Calculated properties

crystal & symmetry & functional & atomic volume [Å3/atom] \\
\hline
Zr₃C₂ & R-3m & OFR2 & 15.6 \\
CaSr₂P₂ & Pnma & r2SCAN & 29.0 \\
Cu₂CaP₂ & I4/mmm & r2SCAN+rVV10 & 15.3 \\
Mo2Ga2C & P63/mmc & PBEsol & 14.2 \\